DFT results

compound & case & theory & remark & quadrupole coupling C_Q of ¹⁷O [MHz] \\
\hline
amorphous InGaZnO4 of low density (5.53 g/cm³) & O atom (bonded to 1 In, 2 Ga and 1 Zn; 2.92 Å from the defect) at interstitial H (charge +1; as a hydroxyl; nearest metals Zn at 2.5 Å, Ga at 2.5 Å, Zn at 2.5 Å, Ga at 2.7 Å and Zn at 3.0 Å) & LAK on r2SCAN geometries & such values missed their lab check; a learned potential made the glass; the sign means little, as η is near 1 & 1.96 \\